| compound | system | functional | result |
|---|---|---|---|
| α-cristobalite SiO2(101) with 4.9 single silanols per nm² | reaction O-AlBr2* + H → O-AlBr* + HBr (ligand's removal by a hydrogen atom; following O-H* + AlBr3 → O-AlBr2* + HBr; the grafted Al is bonded to one O and one OH of the surface), 1.63 nm² cell | r2SCAN+rVV10 | ΔZPE‡ relative to the adsorbed pre-reaction complex 0.08 eV; ΔZPE‡ relative to the separated reactants 0.12 eV; ΔZPVE from isolated reactants to isolated products 0.12 eV |
| clean Si(001)-2×1 with −1.5% in-plane biaxial strain | reaction Si2H6(g) → SiH3* + SiH3* (dissociative adsorption; the two halves go to facing atoms of two dimer rows) at whichever two nearby dimer atoms give the lowest path (bare Si and bare Si), 2.29 nm² cell | r2SCAN+rVV10 | ΔE_ZPE of the intrinsic activation barrier (adsorbed state → TS) 0.01 eV; zero-point correction to E_TS, with the separated reactants as the zero of energy 0.03 eV; ZPE contribution to the adsorption energy of the precursor state before reaction 0.02 eV |
| H/Si(110) surface, H-covered everywhere but the reaction site | reaction GeH4(g) → GeH3* + H* (dissociative adsorption; GeH3 goes to the Si atom and H to the Ge atom) at two bonded surface atoms (bare Si and bare Ge), 1.25 nm² cell | r2SCAN+rVV10 | ΔE_ZPE of the intrinsic activation barrier (adsorbed state → TS) -0.04 eV; zero-point correction to E_TS, with the separated reactants as the zero of energy -0.01 eV; ZPE contribution to the adsorption energy of the precursor state before reaction 0.03 eV |